ZrWSe4 (space group No. 10), at the lattice parameters of ZrTiSe4 by LDA => mean density of states in a window of roughly ±0.2 eV centred on EF 0.597 states/eV per atom
Pd2Cu2InSn (space group I4mm), -0.8% biaxial strain in the (110) plane by r2SCAN => mean density of states in a window of roughly ±0.2 eV centred on EF 0.396 states/eV per atom, energy relative to the unstrained structure 1.470 meV per atom, mean biaxial stress (tension positive) -1.568 GPa
Mn2InGa2 (space group No. 65) by AM05 (remark: not the ground state) => mean density of states in a window of roughly ±0.2 eV centred on EF 0.716 states/eV per atom, spin polarization P close to the Fermi level -36.70 %, max. atomic spin moment ms 2.828 μB
PbWF6 (space group No. 149) by r2SCAN+SOC => mean density of states in a window of roughly ±0.2 eV centred on EF 1.111 states/eV per atom
NaCl-type SnAs, at p = 2 GPa by PBEsol+SOC => mean density of states in a window of roughly ±0.2 eV centred on EF 0.308 states/eV per atom, mean Fermi velocity ⟨vF⟩ 15.21 10⁵ m/s
VWIr2 (space group No. 65) by TPSS => mean density of states in a window of roughly ±0.2 eV centred on EF 0.782 states/eV per atom, mean Fermi velocity ⟨vF⟩ 4.841 10⁵ m/s
DyTi2Co2 (space group No. 139) by LDA+U => mean density of states in a window of roughly ±0.2 eV centred on EF 0.851 states/eV per atom, spin polarization P close to the Fermi level -6.59 %, max. atomic spin moment ms 5.001 μB
Ca2Pd (space group No. 139) by PBEsol (remark: doubtful) => mean density of states in a window of roughly ±0.2 eV centred on EF 0.593 states/eV per atom
RuIr2 (space group No. 139), at the lattice parameters of RuPt2 by PBEsol => mean density of states in a window of roughly ±0.2 eV centred on EF 0.892 states/eV per atom, mean Fermi velocity ⟨vF⟩ 6.167 10⁵ m/s, isotropically averaged Drude plasma energy 8.775 eV, intraband plasma frequency ωp (E ∥ ab) 9.181 eV, bare c-axis plasma frequency ωp,c 7.901 eV, direction-averaged ρλ 4.711 10⁻¹⁶ Ω m²
La3Al (space group No. 139) by AM05 => mean density of states in a window of roughly ±0.2 eV centred on EF 1.247 states/eV per atom, mean Fermi velocity ⟨vF⟩ 3.814 10⁵ m/s
In2GaTe3 (space group No. 164), under biaxial strain of +1% in the (0001) plane by vdW-DF2 => mean density of states in a window of roughly ±0.2 eV centred on EF 0.495 states/eV per atom, mean biaxial stress (tension positive) 0.475 GPa
Ta3W5 (space group Im-3m) by rMS-RPBEl => mean density of states in a window of roughly ±0.2 eV centred on EF 0.478 states/eV per atom
TiW2 (space group No. 227) by PBEsol => mean density of states in a window of roughly ±0.2 eV centred on EF 0.439 states/eV per atom, isotropically averaged Drude plasma energy 4.647 eV, direction-averaged ρλ 15.15 10⁻¹⁶ Ω m², total-energy difference E − E_P-3m1 127.1 meV per atom
Zr4AsC2S (space group No. 187) by revTPSS => mean density of states in a window of roughly ±0.2 eV centred on EF 0.393 states/eV per atom
LaCuSi (space group No. 194), at the lattice parameters of LaZnSi by MVS => mean density of states in a window of roughly ±0.2 eV centred on EF 0.540 states/eV per atom
HfWGa (space group No. 74) by HSE06 => mean density of states in a window of roughly ±0.2 eV centred on EF 0.533 states/eV per atom